Relaxed structures from a DFT study of interstitial H in amorphous In-Sb oxide (In:Sb = 5:1)

They can include metastable forms and reference structures, such as a clean host or a free molecule. Learned potentials proposed many of the starting structures, and made any amorphous part.

A periodic cell (HIn50O100Sb10, charge +1), relaxed in HSE06:
161
Lattice="12.8477 0 0 0 12.8477 0 0 0 12.8477" pbc="T T T"
In 2.005 0.03 0.016
O 2.238 5.022 0.041
O 5.498 5.545 0.082
O 5.725 2.731 0.271
In 10.124 10.261 0.288
O 7.147 0.263 0.501
O 12.006 4.705 0.501
O 4.619 11.952 0.618
O 3.75 8.043 0.712
In 6.678 10.976 0.732
In 10.095 4.133 0.875
Sb 0.872 4.019 1.016
In 4.205 4.278 1.118
In 8.491 7.481 1.12
O 0.341 11.97 1.088
O 9.942 12.302 1.188
In 11.745 0.611 1.303
O 2.612 3.114 1.548
O 0.269 2.208 1.649
O 8.611 9.537 1.597
O 6.415 7.391 1.735
O 2.517 10.274 1.715
In 6.947 1.876 1.915
Sb 0.428 10.207 1.932
O 2.677 0.223 2.001
O 11.379 9.971 2.014
O 0.899 8.291 2.057
Sb 3.834 11.568 2.309
O 5.963 3.865 2.546
O 9.984 7.153 2.548
In 2.943 7.788 2.612
O 5.599 10.737 2.633
O 8.795 1.563 2.742
O 0.938 5.036 2.652
O 3.906 5.852 2.701
O 9.431 4.188 2.809
In 1.983 1.874 2.998
O 5.421 1.135 3.198
In 9.424 12.451 3.208
In 5.976 5.842 3.258
In 12.841 6.857 3.297
O 11.43 0.253 3.404
In 9.921 9.058 3.395
O 0.622 10.837 3.754
In 9.709 5.756 4.108
O 3.81 8.867 4.158
O 3.712 11.86 4.214
O 1.842 7.036 4.317
O 7.866 8.974 4.268
In 5.791 9.396 4.259
O 7.741 12.231 4.329
In 9.254 2.705 4.421
O 11.579 2.789 4.385
In 5.295 2.905 4.406
O 7.646 6.233 4.383
O 3.088 2.988 4.485
O 11.862 8.488 4.451
O 1.08 0.999 4.59
In 2.814 5.177 4.597
O 10.066 10.81 4.565
O 11.773 5.819 4.707
In 5.759 12.616 4.739
O 5.03 4.909 4.978
Sb 11.962 1.036 5.104
O 7.253 2.583 5.124
In 1.853 11.815 5.225
In 11.999 10.352 5.369
O 9.716 7.341 5.63
O 10.124 1.034 5.799
O 9.697 4.294 5.828
Sb 7.853 7.701 5.764
O 5.903 7.847 5.761
O 6.068 10.819 5.804
In 11.954 4.118 5.933
In 2.686 8.276 5.942
In 8.416 11.259 6.004
O 1.264 4.396 6.114
O 12.544 12.257 6.118
O 5.054 1.153 6.174
In 1.968 2.423 6.25
In 11.713 7.33 6.303
O 1.446 10.045 6.271
O 3.261 6.228 6.481
O 12.704 1.99 6.726
In 5.424 5.949 6.744
O 2.39 0.288 6.844
O 8.081 9.291 6.951
In 6.943 2.096 7.101
O 0.842 7.621 7.144
O 7.563 6.467 7.216
O 11.434 9.235 7.277
O 7.698 0.17 7.39
O 11.858 5.515 7.505
O 9.916 11.497 7.473
O 6.407 4.087 7.556
In 8.588 4.731 7.577
O 4.022 8.798 7.598
In 5.925 9.949 7.692
In 1.586 5.748 7.782
Sb 4.077 0.773 7.867
O 3.29 2.587 7.874
In 9.734 0.682 7.951
In 0.424 0.28 8.112
O 8.823 2.658 8.179
In 0.53 9.438 8.179
O 4.816 11.805 8.243
In 9.597 9.744 8.445
O 5.63 1.598 8.833
O 5.027 6.143 8.764
O 0.721 11.31 9.023
O 7.519 10.746 9.097
O 11.39 0.568 9.278
In 5.337 4.089 9.346
O 2.486 6.981 9.286
Sb 4.208 7.846 9.33
O 3.012 0.413 9.45
O 0.69 1.982 9.389
O 5.919 8.719 9.395
In 6.872 12.686 9.379
In 11.669 4.997 9.483
O 9.449 5.176 9.495
O 0.912 4.872 9.638
O 9.087 8.542 9.98
O 12.467 9.153 10.139
O 3.318 9.393 10.226
In 3.736 11.435 10.189
O 8.514 0.859 10.317
In 2.527 2.315 10.287
In 8.881 2.988 10.324
O 11.029 3.189 10.294
O 3.636 4.028 10.462
O 7.027 3.963 10.495
Sb 12.137 1.682 10.754
O 11.444 6.536 10.839
In 7.319 9.466 10.789
In 9.282 6.735 10.944
O 5.538 12.242 10.92
In 2.405 5.742 10.972
In 12.791 11.167 11.002
H 0.583 3.805 11.198
O 4.334 7.132 11.212
O 0.439 0.317 11.479
O 10.812 11.384 11.546
Sb 12.308 8.041 11.68
O 2.255 11.17 11.705
O 0.649 3.024 11.781
O 1.247 7.402 11.846
O 7.366 7.534 11.949
O 3.271 1.39 12.016
In 9.158 0.027 12.108
O 8.186 10.889 12.111
In 2.534 9.128 12.212
O 10.968 1.395 12.311
In 5.25 0.844 12.355
O 5.746 9.444 12.413
In 7.096 4.307 12.499
O 10.598 8.252 12.529
O 8.748 3.02 12.563
O 0.272 9.639 12.697
O 8.888 5.689 12.84
Sb 5.501 7.53 12.778

A periodic cell (HIn50O100Sb10, charge +1), relaxed in r2SCAN:
161
Lattice="12.8477 0 0 0 12.8477 0 0 0 12.8477" pbc="T T T"
O 8.893 5.648 0.01
O 5.492 5.512 0.078
In 2.001 12.793 0.123
O 5.726 2.702 0.271
In 10.117 10.269 0.287
O 7.169 0.216 0.543
O 11.989 4.765 0.455
O 4.589 11.899 0.645
O 3.748 8.016 0.7
In 10.127 4.067 0.849
In 6.739 10.895 0.797
Sb 0.86 3.963 0.854
In 4.195 4.233 1.123
In 8.511 7.485 1.106
O 0.291 11.966 1.112
O 9.943 12.271 1.189
In 11.71 0.634 1.378
O 2.581 3.057 1.483
O 8.566 9.565 1.607
O 0.173 2.247 1.736
O 6.427 7.377 1.734
O 2.51 10.272 1.708
In 6.969 1.857 1.947
O 0.876 8.275 2.009
O 11.343 9.963 2.049
Sb 0.403 10.197 1.962
O 2.625 0.19 2.119
Sb 3.844 11.566 2.37
O 5.969 3.834 2.542
O 0.994 5.057 2.491
O 10.013 7.145 2.523
In 2.917 7.77 2.585
O 8.862 1.507 2.687
O 3.909 5.834 2.676
O 5.627 10.749 2.683
O 9.356 4.167 2.757
In 1.895 1.916 2.997
O 5.393 1.087 3.178
In 5.989 5.825 3.238
In 12.811 6.797 3.214
In 9.423 12.367 3.21
O 11.43 0.18 3.461
In 9.936 9.016 3.462
O 0.646 10.842 3.783
In 9.667 5.733 4.066
O 3.822 8.839 4.136
O 7.85 8.971 4.249
O 1.808 7.032 4.285
In 5.792 9.396 4.291
O 3.731 11.815 4.297
In 9.26 2.661 4.37
O 11.547 2.753 4.379
In 5.252 2.87 4.408
O 3.05 3.016 4.446
O 7.612 6.234 4.436
O 11.924 8.479 4.428
O 7.761 12.253 4.371
In 2.816 5.189 4.543
O 1.058 1.021 4.634
O 10.075 10.785 4.627
O 11.75 5.783 4.658
In 5.772 12.622 4.776
O 7.249 2.511 5.026
O 5.038 4.893 4.965
Sb 11.921 1.011 5.158
In 1.855 11.865 5.276
In 12.038 10.341 5.387
O 9.744 7.422 5.502
O 9.643 4.273 5.742
Sb 7.884 7.748 5.792
O 6.087 10.831 5.835
O 10.086 0.999 5.857
In 11.888 4.11 5.938
O 5.924 7.914 5.879
In 2.688 8.303 5.907
O 1.201 4.454 6.071
In 8.464 11.331 6.079
O 5.071 1.223 6.165
In 1.901 2.47 6.217
O 12.568 12.255 6.184
In 11.713 7.312 6.265
O 1.462 10.055 6.289
O 3.313 6.27 6.416
In 5.497 5.944 6.716
O 12.65 2.03 6.767
O 2.375 0.379 6.901
In 7.042 2.136 7.041
O 8.162 9.338 6.962
O 0.825 7.599 7.108
O 7.665 6.525 7.268
O 11.466 9.232 7.277
O 7.707 0.194 7.411
O 6.55 4.136 7.488
O 11.49 5.505 7.48
In 8.752 4.799 7.573
O 3.992 8.844 7.62
O 9.968 11.531 7.573
O 3.347 2.776 7.704
In 1.695 5.787 7.701
In 5.926 9.945 7.699
Sb 4.073 0.927 7.88
In 9.755 0.697 8.091
In 0.435 0.339 8.191
O 8.89 2.695 8.183
In 0.569 9.429 8.196
O 4.794 11.925 8.231
In 9.675 9.739 8.48
O 4.966 6.065 8.726
O 5.662 1.746 8.822
O 0.845 11.327 9.04
H 3.191 3.697 9.069
O 7.456 10.764 9.086
In 5.497 4.056 9.286
O 2.465 7.066 9.267
Sb 4.235 7.838 9.332
O 5.998 8.605 9.342
O 11.439 0.582 9.392
O 0.691 2.083 9.419
O 0.914 4.951 9.45
In 6.826 12.716 9.368
O 3.046 0.593 9.506
In 11.692 4.994 9.485
O 9.431 5.159 9.57
O 3.476 3.925 10.01
O 9.097 8.559 10.002
O 12.437 9.188 10.125
In 3.665 11.498 10.126
O 8.531 0.863 10.277
In 8.893 3.019 10.34
O 3.416 9.418 10.261
O 11.023 3.233 10.367
O 7.032 3.971 10.569
In 2.339 2.237 10.685
O 11.463 6.561 10.823
In 7.304 9.478 10.778
Sb 12.185 1.778 10.865
In 2.229 5.793 10.912
O 5.504 12.243 10.905
In 9.279 6.737 10.967
In 12.78 11.215 10.986
O 4.338 7.076 11.188
O 0.524 0.343 11.47
O 10.793 11.398 11.523
Sb 12.281 8.078 11.691
O 2.231 11.172 11.688
O 0.682 2.962 11.904
O 1.237 7.439 11.87
O 7.385 7.523 11.947
In 9.157 0.051 12.111
O 8.188 10.895 12.094
O 3.312 1.335 12.214
In 2.569 9.163 12.228
In 5.298 0.773 12.414
O 10.969 1.408 12.376
O 5.745 9.426 12.414
O 10.542 8.241 12.542
O 8.738 2.939 12.581
In 7.124 4.287 12.59
O 2.355 4.92 12.738
O 0.214 9.676 12.694
Sb 5.503 7.497 12.765

A periodic cell (HIn50O100Sb10, charge +1), relaxed in HSE06:
161
Lattice="12.8477 0 0 0 12.8477 0 0 0 12.8477" pbc="T T T"
O 8.885 5.679 0.002
O 5.489 5.512 0.072
In 1.989 12.781 0.106
O 5.738 2.701 0.286
In 10.12 10.267 0.31
O 11.981 4.695 0.384
O 7.161 0.215 0.564
O 3.746 8.026 0.699
O 4.616 11.899 0.662
Sb 0.851 3.949 0.833
In 6.729 10.905 0.801
In 10.114 4.125 0.864
In 4.195 4.258 1.137
In 8.483 7.49 1.107
O 0.3 11.963 1.123
O 9.942 12.287 1.211
In 11.722 0.631 1.368
O 2.582 3.096 1.495
O 8.57 9.558 1.604
O 0.199 2.235 1.724
O 6.415 7.358 1.721
O 2.508 10.291 1.719
In 6.955 1.853 1.954
O 0.901 8.295 2.043
O 11.364 9.955 2.04
Sb 0.415 10.198 1.957
O 2.655 0.202 2.084
O 0.945 5.082 2.422
Sb 3.839 11.561 2.362
O 9.967 7.16 2.529
O 5.959 3.845 2.554
In 2.937 7.77 2.595
O 8.818 1.536 2.743
O 3.92 5.84 2.695
O 5.609 10.739 2.689
O 9.41 4.18 2.787
In 1.923 1.912 2.98
O 5.415 1.107 3.215
In 0.001 6.803 3.23
In 9.413 12.415 3.228
In 5.992 5.824 3.255
In 9.922 9.03 3.44
O 11.415 0.226 3.459
O 0.635 10.849 3.771
In 9.687 5.753 4.079
O 3.815 8.839 4.148
O 1.835 7.008 4.287
O 7.843 8.973 4.258
In 5.782 9.401 4.304
O 3.717 11.83 4.273
In 9.263 2.695 4.405
O 11.554 2.772 4.407
In 5.276 2.882 4.421
O 3.068 3.018 4.44
O 7.632 6.239 4.407
O 11.904 8.486 4.427
O 7.751 12.246 4.386
O 1.066 1.028 4.612
In 2.852 5.189 4.589
O 10.062 10.793 4.599
O 11.761 5.808 4.657
In 5.76 12.611 4.779
O 5.045 4.898 4.987
O 7.258 2.561 5.083
Sb 11.938 1.028 5.151
In 12.018 10.357 5.348
In 1.849 11.862 5.266
O 9.732 7.407 5.536
O 9.672 4.3 5.785
Sb 7.87 7.731 5.773
O 5.918 7.866 5.815
O 6.066 10.823 5.845
O 10.115 1.023 5.863
In 11.92 4.136 5.93
In 2.695 8.301 5.922
O 1.231 4.439 6.067
In 8.445 11.305 6.069
O 12.558 12.257 6.148
O 5.073 1.19 6.18
In 1.92 2.454 6.199
In 11.715 7.334 6.261
O 1.478 10.064 6.278
O 3.295 6.266 6.45
In 5.475 5.954 6.738
O 12.686 2.013 6.754
O 2.379 0.358 6.891
O 8.128 9.318 6.952
In 7.009 2.115 7.069
O 0.835 7.641 7.109
O 7.635 6.503 7.233
O 11.448 9.245 7.256
O 7.711 0.192 7.427
O 6.518 4.121 7.512
O 11.668 5.532 7.478
In 8.68 4.766 7.577
O 4.025 8.811 7.62
O 9.926 11.516 7.561
O 3.339 2.726 7.694
In 1.629 5.802 7.7
In 5.91 9.972 7.726
Sb 4.066 0.895 7.882
In 9.755 0.694 8.053
In 0.424 0.351 8.178
O 8.862 2.68 8.203
In 0.534 9.472 8.16
O 4.782 11.905 8.247
In 9.639 9.721 8.45
O 5.647 1.714 8.819
O 5.008 6.083 8.752
H 3.219 3.622 9.024
O 0.771 11.343 9.022
O 7.444 10.767 9.101
In 5.499 4.072 9.312
O 2.499 7.022 9.271
Sb 4.241 7.835 9.342
O 11.42 0.609 9.367
O 0.694 2.055 9.432
O 5.981 8.637 9.365
In 6.842 12.723 9.385
O 3.045 0.565 9.502
O 0.897 4.954 9.457
In 11.679 5 9.485
O 9.441 5.175 9.532
O 3.482 3.877 9.964
O 9.09 8.559 9.992
O 12.46 9.193 10.12
O 3.407 9.414 10.249
In 3.697 11.496 10.158
O 8.515 0.864 10.321
In 8.908 3 10.354
O 11.033 3.228 10.355
O 7.048 3.961 10.565
In 2.346 2.215 10.677
O 11.453 6.585 10.803
In 7.31 9.477 10.789
Sb 12.184 1.768 10.858
In 2.194 5.779 10.901
O 5.51 12.273 10.911
In 9.28 6.741 10.953
In 12.768 11.207 10.979
O 4.351 7.1 11.198
O 0.502 0.317 11.466
O 10.799 11.381 11.553
Sb 12.28 8.091 11.671
O 2.254 11.16 11.691
O 0.692 2.912 11.903
O 1.217 7.432 11.855
O 7.374 7.524 11.944
In 9.176 0.018 12.11
O 8.185 10.89 12.111
O 3.309 1.311 12.203
In 2.559 9.14 12.203
In 5.295 0.776 12.434
O 10.975 1.378 12.356
O 5.765 9.422 12.435
O 10.57 8.261 12.531
O 8.756 2.994 12.583
In 7.117 4.289 12.576
O 2.338 4.893 12.703
O 0.242 9.664 12.692
Sb 5.501 7.502 12.765

A periodic cell (HIn50O100Sb10, charge +1), relaxed in r2SCAN:
161
Lattice="12.8477 0 0 0 12.8477 0 0 0 12.8477" pbc="T T T"
O 8.892 5.647 0.014
O 5.489 5.522 0.061
In 1.981 12.816 0.101
O 5.717 2.704 0.265
In 10.118 10.261 0.277
O 7.171 0.222 0.526
O 11.994 4.766 0.483
O 4.603 11.895 0.637
O 3.751 8.026 0.698
In 6.741 10.902 0.791
Sb 0.867 3.963 0.861
In 10.127 4.067 0.856
In 4.186 4.252 1.103
In 8.508 7.486 1.104
O 0.29 11.952 1.105
O 9.947 12.269 1.181
In 11.716 0.627 1.367
O 2.597 3.039 1.459
O 8.566 9.568 1.6
O 0.186 2.233 1.726
O 6.424 7.383 1.727
O 2.509 10.249 1.72
In 6.977 1.866 1.919
O 0.871 8.258 2.007
O 11.342 9.955 2.041
Sb 0.402 10.184 1.955
O 2.628 0.179 2.092
Sb 3.838 11.551 2.352
O 5.983 3.85 2.526
O 1.002 5.021 2.527
O 10.005 7.14 2.521
In 2.918 7.778 2.581
O 8.851 1.503 2.697
O 3.906 5.836 2.671
O 5.628 10.757 2.684
O 9.351 4.158 2.763
In 1.911 1.903 2.975
O 5.404 1.107 3.168
In 5.985 5.836 3.229
In 12.817 6.781 3.217
In 9.42 12.36 3.197
O 11.423 0.175 3.45
In 9.939 9.012 3.46
O 0.639 10.832 3.776
In 9.66 5.729 4.065
O 3.825 8.837 4.136
O 7.847 8.968 4.239
O 1.812 7.031 4.283
In 5.793 9.401 4.289
O 3.724 11.827 4.277
In 9.239 2.655 4.382
O 11.54 2.746 4.385
In 5.267 2.884 4.384
O 3.054 3.005 4.439
O 7.606 6.236 4.433
O 11.925 8.472 4.427
O 7.764 12.25 4.363
In 2.809 5.184 4.532
O 1.047 1.01 4.606
O 10.076 10.783 4.624
O 11.743 5.777 4.657
In 5.776 12.626 4.747
O 5.039 4.894 4.958
Sb 11.906 0.997 5.149
O 7.233 2.514 5.066
In 1.85 11.851 5.257
In 12.035 10.332 5.39
O 9.742 7.425 5.493
O 9.628 4.269 5.743
Sb 7.883 7.749 5.784
O 6.083 10.844 5.826
O 10.075 0.99 5.852
In 11.873 4.109 5.938
O 5.924 7.922 5.884
In 2.688 8.293 5.905
In 1.854 2.44 6.148
O 1.196 4.432 6.078
In 8.467 11.345 6.078
O 5.043 1.201 6.159
O 12.574 12.25 6.174
In 11.707 7.311 6.266
O 1.46 10.053 6.285
O 3.309 6.248 6.414
In 5.496 5.941 6.715
O 12.643 2.01 6.762
O 2.388 0.41 6.872
O 8.161 9.341 6.952
In 7.01 2.154 7.083
O 0.823 7.591 7.102
O 7.663 6.519 7.254
O 11.467 9.231 7.279
O 7.703 0.202 7.411
O 11.463 5.503 7.473
O 3.391 2.791 7.606
O 6.501 4.142 7.556
In 8.739 4.796 7.582
O 3.982 8.847 7.602
O 9.976 11.539 7.567
In 1.699 5.782 7.71
In 5.933 9.937 7.681
Sb 4.104 0.823 7.861
In 9.753 0.705 8.089
In 0.429 0.337 8.2
O 8.881 2.7 8.187
In 0.576 9.419 8.198
O 4.759 11.841 8.229
H 3.195 3.277 8.448
In 9.669 9.749 8.479
O 4.997 6.141 8.722
O 5.638 1.683 8.804
O 0.848 11.324 9.036
O 7.489 10.766 9.076
O 2.46 7.063 9.265
Sb 4.213 7.869 9.324
O 11.442 0.602 9.384
O 0.719 2.079 9.419
In 5.438 4.156 9.373
O 0.897 4.945 9.438
O 5.964 8.667 9.358
In 6.853 12.706 9.381
O 3.041 0.613 9.466
In 11.686 4.995 9.478
O 9.423 5.156 9.574
O 3.489 3.981 10.043
O 9.092 8.553 9.991
O 12.445 9.177 10.126
O 3.364 9.428 10.241
In 3.645 11.508 10.153
O 8.541 0.869 10.276
In 8.896 3.026 10.347
O 11.03 3.235 10.369
O 7.033 3.967 10.576
In 2.395 2.331 10.656
O 11.448 6.55 10.82
In 7.31 9.484 10.775
Sb 12.206 1.788 10.863
In 2.296 5.72 10.88
O 5.5 12.241 10.892
In 9.276 6.738 10.968
In 12.781 11.199 10.987
O 4.338 7.106 11.182
O 0.501 0.327 11.467
O 10.794 11.39 11.515
Sb 12.294 8.051 11.684
O 2.224 11.167 11.703
O 1.244 7.398 11.837
O 0.701 2.965 11.903
O 7.388 7.527 11.944
In 9.172 0.053 12.106
O 8.191 10.902 12.088
O 3.31 1.309 12.158
In 2.546 9.13 12.208
In 5.293 0.776 12.403
O 10.977 1.417 12.372
O 5.752 9.435 12.41
O 10.554 8.237 12.534
O 8.735 2.936 12.595
In 7.122 4.291 12.595
O 0.233 9.65 12.692
O 2.34 4.96 12.776
Sb 5.502 7.509 12.758

A periodic cell (HIn50O100Sb10, charge +1), relaxed in HSE06:
161
Lattice="12.8477 0 0 0 12.8477 0 0 0 12.8477" pbc="T T T"
O 8.884 5.676 0.004
O 5.487 5.52 0.055
In 1.974 12.806 0.082
O 5.734 2.699 0.278
In 10.123 10.256 0.297
O 11.984 4.697 0.411
O 7.163 0.217 0.549
O 3.746 8.032 0.694
O 4.627 11.894 0.652
Sb 0.858 3.949 0.84
In 6.734 10.91 0.794
In 10.114 4.122 0.872
In 4.182 4.277 1.117
In 8.48 7.49 1.103
O 0.302 11.95 1.112
O 9.945 12.285 1.203
In 11.729 0.622 1.357
O 2.596 3.075 1.472
O 8.571 9.558 1.594
O 0.21 2.221 1.715
O 6.412 7.363 1.713
O 2.508 10.267 1.731
In 6.96 1.859 1.927
Sb 0.414 10.185 1.948
O 0.896 8.279 2.04
O 11.363 9.947 2.028
O 2.657 0.193 2.058
Sb 3.834 11.548 2.342
O 5.97 3.859 2.536
O 0.953 5.043 2.462
O 9.959 7.156 2.527
In 2.937 7.777 2.589
O 3.915 5.843 2.69
O 5.61 10.748 2.689
O 8.804 1.536 2.756
O 9.404 4.173 2.795
In 1.938 1.899 2.959
O 5.426 1.126 3.207
In 5.987 5.834 3.243
In 0.005 6.788 3.23
In 9.41 12.412 3.216
O 11.409 0.222 3.449
In 9.924 9.028 3.433
O 0.626 10.84 3.762
In 9.68 5.751 4.079
O 3.816 8.839 4.146
O 7.841 8.969 4.248
O 1.837 7.009 4.285
In 5.782 9.404 4.299
O 3.71 11.84 4.253
In 9.242 2.692 4.421
O 11.549 2.768 4.412
In 5.29 2.896 4.397
O 3.074 3.005 4.433
O 7.625 6.239 4.402
O 11.901 8.482 4.424
O 7.752 12.245 4.377
O 1.057 1.017 4.587
In 2.844 5.184 4.578
O 10.061 10.793 4.593
O 11.755 5.805 4.654
In 5.761 12.611 4.75
O 5.043 4.9 4.978
Sb 11.925 1.018 5.142
O 7.242 2.574 5.126
In 1.843 11.851 5.246
In 12.013 10.351 5.349
O 9.728 7.404 5.535
O 9.661 4.299 5.794
Sb 7.867 7.729 5.765
O 5.916 7.875 5.818
O 6.065 10.833 5.835
O 10.105 1.019 5.858
In 11.909 4.138 5.927
In 2.693 8.295 5.919
In 1.881 2.426 6.134
O 1.232 4.416 6.067
In 8.445 11.317 6.066
O 12.562 12.255 6.137
O 5.047 1.161 6.177
In 11.711 7.335 6.259
O 1.476 10.067 6.273
O 3.289 6.246 6.447
In 5.468 5.951 6.734
O 12.682 1.996 6.75
O 2.393 0.394 6.863
O 8.123 9.319 6.943
In 6.972 2.127 7.113
O 0.837 7.641 7.098
O 7.623 6.493 7.218
O 11.448 9.245 7.256
O 7.709 0.195 7.423
O 11.681 5.536 7.469
O 3.391 2.739 7.611
O 6.46 4.122 7.584
In 8.649 4.756 7.585
O 4.012 8.815 7.601
O 9.935 11.523 7.551
In 1.621 5.8 7.706
In 5.918 9.958 7.706
Sb 4.097 0.785 7.867
In 9.751 0.701 8.048
In 0.413 0.351 8.187
O 8.845 2.68 8.208
In 0.538 9.466 8.159
O 4.734 11.808 8.241
H 3.225 3.248 8.439
In 9.63 9.732 8.449
O 5.039 6.168 8.744
O 5.63 1.624 8.802
O 0.773 11.343 9.017
O 7.481 10.764 9.089
O 2.494 7.016 9.266
Sb 4.213 7.869 9.334
O 11.422 0.631 9.358
O 0.722 2.052 9.432
In 5.437 4.199 9.408
O 0.887 4.942 9.447
O 5.939 8.704 9.385
In 6.875 12.707 9.4
O 3.041 0.581 9.466
In 11.678 4.998 9.476
O 9.437 5.169 9.527
O 3.496 3.952 10.032
O 9.083 8.551 9.979
O 12.469 9.183 10.119
O 3.349 9.421 10.233
In 3.677 11.498 10.182
O 8.527 0.869 10.322
In 8.91 3.009 10.358
O 11.038 3.23 10.358
In 2.404 2.307 10.646
O 7.051 3.972 10.571
O 11.436 6.573 10.793
In 7.315 9.48 10.786
Sb 12.206 1.78 10.858
In 2.273 5.697 10.866
In 9.275 6.737 10.949
O 5.509 12.26 10.897
In 12.775 11.191 10.982
O 4.351 7.123 11.19
O 0.482 0.305 11.462
O 10.804 11.375 11.547
Sb 12.294 8.06 11.659
O 2.244 11.156 11.704
O 1.224 7.387 11.82
O 0.713 2.918 11.902
O 7.376 7.524 11.937
In 9.195 0.02 12.105
O 3.312 1.29 12.149
O 8.191 10.895 12.102
In 2.53 9.106 12.187
In 5.293 0.775 12.417
O 10.985 1.387 12.354
O 5.772 9.428 12.432
O 10.584 8.254 12.522
O 8.754 2.989 12.595
In 7.117 4.29 12.584
O 2.324 4.936 12.748
O 0.261 9.636 12.689
Sb 5.499 7.511 12.757

A periodic cell (HIn50O100Sb10, charge -1), relaxed in r2SCAN:
161
Lattice="12.8477 0 0 0 12.8477 0 0 0 12.8477" pbc="T T T"
O 11.791 4.707 0.041
In 2.317 12.771 0.02
O 5.25 5.566 0.126
In 3.826 3.912 0.228
O 8.66 5.826 0.199
O 7.23 0.437 0.321
O 5.631 2.859 0.447
In 10.153 10.174 0.374
In 6.374 11.236 0.495
Sb 0.623 4.035 0.737
O 3.603 8.08 0.667
O 4.585 12.396 0.661
In 10.011 4.223 0.86
O 0.475 12.024 1.018
O 9.965 12.213 1.194
In 11.748 0.57 1.288
O 2.358 3.309 1.508
O 12.818 2.339 1.677
In 8.445 7.34 1.664
O 6.301 7.448 1.701
O 8.91 9.331 1.82
In 6.948 1.857 1.91
O 1.051 8.494 1.994
O 11.626 10.051 2.014
O 2.694 10.667 1.95
O 2.65 0.503 2.112
Sb 0.688 10.415 2.102
O 0.541 5.121 2.34
O 5.642 10.876 2.547
Sb 4.079 12.115 2.535
O 10.495 7.03 2.56
In 3.021 7.891 2.63
O 8.788 1.439 2.754
O 6.353 3.679 2.815
O 9.47 4.104 2.807
O 3.914 5.968 2.792
In 1.697 2.103 2.974
In 5.949 5.71 3.122
In 12.771 6.915 3.148
O 5.406 0.855 3.196
In 9.474 12.339 3.223
O 11.462 0.217 3.421
In 10.277 9.004 3.439
O 7.856 6.494 3.775
O 0.664 11.026 3.915
In 9.9 5.644 4.082
O 1.789 7.039 4.247
O 3.821 8.976 4.198
In 5.803 9.568 4.212
O 7.941 9.195 4.322
In 9.184 2.598 4.417
O 11.584 2.775 4.38
In 5.241 2.851 4.417
O 3.046 3.074 4.439
O 7.835 12.117 4.396
In 2.943 5.247 4.525
O 12.118 8.513 4.496
O 3.875 11.96 4.468
O 1.085 1.073 4.643
O 10.235 10.76 4.62
O 11.919 5.791 4.833
O 5.194 4.883 4.996
Sb 11.947 1.034 5.134
O 7.168 2.241 5.171
In 6.055 12.789 5.152
In 1.982 11.869 5.323
O 9.833 7.423 5.372
Sb 7.937 7.674 5.549
In 12.134 10.362 5.527
O 5.994 7.809 5.564
O 9.648 4.211 5.714
In 2.624 8.314 5.837
O 10.113 1.018 5.857
O 6.187 10.777 5.936
In 11.911 4.056 6.014
In 8.505 10.935 5.953
O 1.231 4.424 6.091
O 4.891 1.356 6.198
In 1.942 2.457 6.236
O 12.544 12.319 6.221
O 3.398 6.3 6.347
In 11.793 7.296 6.317
O 1.399 10.06 6.324
O 7.729 6.159 6.744
O 12.65 2.068 6.761
In 5.507 6.025 6.8
O 2.312 0.362 6.953
O 8.201 9.023 7.01
In 6.908 2.319 7.222
O 0.894 7.492 7.238
O 7.594 0.278 7.314
O 11.514 9.174 7.266
O 3.847 8.978 7.454
O 11.232 5.377 7.633
O 9.824 11.403 7.553
In 9.04 4.849 7.673
In 1.832 5.658 7.653
In 6.024 9.59 7.666
O 6.118 4.224 7.756
Sb 3.996 0.906 7.944
In 9.666 0.611 8.019
O 3.139 2.704 7.981
In 0.368 0.312 8.155
O 8.794 2.749 8.187
O 4.808 11.975 8.162
In 0.726 9.375 8.317
O 5.749 7.451 8.447
In 9.79 9.613 8.565
O 5.574 1.677 8.845
O 3.329 6.221 9.018
O 7.427 10.582 9.026
O 0.739 11.333 9.041
Sb 4.034 8.046 9.202
In 6.817 12.579 9.201
O 11.402 0.488 9.365
O 0.623 2.051 9.366
O 0.934 4.996 9.424
O 3.052 0.479 9.602
In 5.404 3.938 9.633
In 11.745 4.902 9.649
O 2.334 8.919 9.742
O 9.052 5.04 9.806
O 5.06 9.638 9.754
O 12.003 9.223 9.879
O 8.922 8.508 10.018
O 8.602 0.678 10.126
In 3.905 11.405 10.094
O 10.962 3.109 10.25
In 2.371 2.356 10.402
In 8.796 2.869 10.382
H 6.332 5.261 10.618
O 11.219 6.611 10.605
Sb 12.185 1.705 10.845
O 3.661 3.985 10.784
In 2.322 5.783 10.822
In 7.149 9.476 10.808
O 6.672 2.774 10.865
In 12.615 11.247 10.892
O 5.684 12.257 10.954
In 9.082 6.756 11.095
O 4.053 7.433 11.156
Sb 12.136 8.107 11.447
O 0.551 0.268 11.475
O 10.665 11.285 11.521
O 1.013 7.294 11.59
O 7.025 7.476 11.668
O 2.64 11.04 11.679
O 0.65 2.93 11.817
In 5.512 1.211 11.973
In 2.372 8.978 12.015
In 9.135 12.752 12.045
O 3.378 1.612 12.112
O 8.111 10.79 12.241
O 10.912 1.302 12.293
O 0.266 9.662 12.3
In 6.932 4.398 12.369
O 5.633 9.494 12.448
O 8.668 3.178 12.535
O 10.551 8.203 12.508
O 2.059 5.103 12.714
Sb 5.368 7.561 12.766
